Calculated properties

[HSE06] trigonal RuCoAg₂Al₆ (P3m1, no. 156), -3.6% isotropic strain within the (10-10) plane: calculated energy gap = 0.00 eV
[evGW@r²SCAN] rhombohedral Ba₃ZnSe₄ (R-3c, no. 167), +1.6% [0001] uniaxial strain, lateral dimensions fixed: calculated energy gap = 3.16 eV
[optB88-vdW] monoclinic Si₂H₄O₂SSe (Pc, no. 7): calculated energy gap = 3.17 eV
[B1WC] orthorhombic Ag₂SbAlSe₄ (Ama2, no. 40): calculated energy gap = 0.57 eV
[HSE12] monoclinic LaAg₅Se₄ (C2/m, no. 12), +1.6% isotropic strain within the (100) plane: calculated energy gap = 0.93 eV
[r²SCAN+SOC] HfAu2 (I4/mmm), at 9 GPa: calculated energy gap = 0.00 eV
[PBEsol+DMFT] monoclinic Zr₄NiSi₄ (C2/m, no. 12): calculated energy gap = 0.00 eV
[HISS] hexagonal Mg₂RhAl (P6₃/mmc, no. 194): calculated energy gap = 0.00 eV